Computed values

O-covered Mo(110) (0.50 ML, threefold sites, 2×1), O atom (in O4Ru; bonded to Ru) of reacted RuO4 (split into O3Ru (on Mo) and O (on Mo)), at a coverage of 0.89/nm² by r²SCAN+rVV10 (remark: other products may be lower) -> bond length O-Ru 1.65 Å, height above the adsorbate-free surface's top heavy atom 2.6 Å